Calculated properties

Tc2CuIn8 in P4/mmm by DFT-r2SCAN -> magnetization M 0.08 Bohr magnetons per atom
AgPa3N4Se2 in R3m by DFT-r2SCAN -> magnetization M 0.00 Bohr magnetons per atom
RuAl2 in I4/mmm by DFT-r2SCAN -> magnetization M 0.00 Bohr magnetons per atom
KNbO2F2 in Pbcm by r²SCANh -> magnetization M 0.00 Bohr magnetons per atom